{"formula": "Tl3Cl2I", "sg": "P-6m2", "xc": "GGA-PBE", "calculated widest gap near the Fermi level [eV]": 2.111, "calculated gap between filled and empty levels [eV]": 2.111}
{"formula": "ordered Sn0.5Si0.5O2", "sg": "C2221", "case": "(110) surface plane, 15.4 Å film", "xc": "DFT-LDA", "remark": "doubtful: it includes the strain energy of another functional's geometry", "surface energy [J/m²]": 0.49}
{"formula": "Ga2Al2AsSb3", "sg": "Pm", "case": "neutral Sb vacancy (V(Sb)) (site 3 of 3), 32-atom cell, from the pure elements", "xc": "DFT-LDA", "defect formation energy [eV]": 2.61}
{"formula": "rock-salt AlN", "case": "(110) surface plane, 21.5 Å film", "xc": "GGA-PBEsol", "electron affinity [eV]": 3.35, "experiment": "AlN (phase not stated): electron affinity = 1.9 eV (clean surface, approximate)"}